* 4H-CSi, Cr substituting for Si (Cr_Si), 4H polytype, charge 0, spin 1, on the quasi-cubic site of Si, about C3v symmetry, nucleus: Cr with 4 C at 1.94 to 1.97 Å, part of the defect and with the most spin: PBEsol on HSE06 geometries (remark: transition-metal guests' couplings missed their lab check; the orbital term is left out, and may be large) isotropic component of the chromium-53 hyperfine tensor 17.5 MHz, ⁵³Cr dipolar hyperfine coupling A_dip (A∥ = A_iso + 2A_dip) -1.24 MHz
* α-quartz O2Si in P3221, Cr substituting for Si (Cr_Si), charge +1, spin 1/2, about C2 symmetry, nucleus: Cr with 4 O at 1.67 to 1.68 Å, part of the defect and with the most spin: HSE (remark: transition-metal guests' couplings missed their lab check; the orbital term is left out, and may be large) isotropic component of the chromium-53 hyperfine tensor 23.3 MHz, ⁵³Cr dipolar hyperfine coupling A_dip (A∥ = A_iso + 2A_dip) -24.4 MHz